Si(001)-(2×1):Cl at an in-plane strain of +1.5%, reaction H(g) + Cl* → HCl(g) (abstraction by a radical) at a surface Si atom, 2.44 nm² cell by r2SCAN+rVV10 → H-Cl distance at the transition state (a bond that the reaction forms) 1.69 Å, Si-Cl distance at the transition state (a bond that the reaction breaks) 2.21 Å, lower bound on the transition state's imaginary frequency 692 cm-1
diamond-cubic germanium (Fd-3m), substitutional B atom adjacent to interstitial F, in its lowest form at each charge by HSE06 (remark: the pair may not be bound) → transition level above the valence band top at a hydrostatic volume change of -1.5% (0/-2) 0.637 eV, transition level above the valence band top at -2% biaxial strain in the (001) plane in the most favourable orientation (0/-2) 0.508 eV, transition level above the valence band top at -1% strain under uniaxial stress along [110] in the most favourable orientation (0/-2) 0.615 eV
hydroxylated monoclinic ZrO2(-111), with 4.5 bridging OH per nm², reaction O-H* + Ru(EtCp)2 → O-Ru(EtCp)* + EtCpH (Ru(EtCp)2 = bis(ethylcyclopentadienyl)ruthenium) at a full inhibitor layer of butanal (bound by butanal + H* → C4H9O*; 3.0 per nm²), 1.33 nm² cell, gas at 10 Pa by transition-state theory on rev-vdW-DF2//r2SCAN+rVV10 (remark: not checked against measurements; from a constrained structure, not a true saddle; with estimated vibrations) → log10 of the rate constant of the reaction from the adsorbed state in s⁻¹ (250 °C) -22.8
bare TiN(100) surface, intact adsorbed NMe3, coverage 0.86 per nm² by r2SCAN on r2SCAN+rVV10 geometries → work function with the adsorbate 2.16 eV